First-principles data

Compound & Symmetry & Case & Functional & Fe–N nearest-neighbour bond length for charge -1 [Å] & Fe displacement from the ideal lattice site, charge state -1 [Å] & Fe–N nearest-neighbour bond length for charge -3 [Å] & Fe displacement from the ideal lattice site, charge state -3 [Å] & Fe–N nearest-neighbour bond length for charge -4 [Å] & Fe displacement from the ideal lattice site, charge state -4 [Å] \\
\hline
orthorhombic Si$_{2}$CN$_{4}$ & Aea2, orthorhombic & Fe-for-C substitution & DD-RSH-CAM & 1.74 & 0.91 & 1.80 & 1.03 & 1.88 & 1.09 \\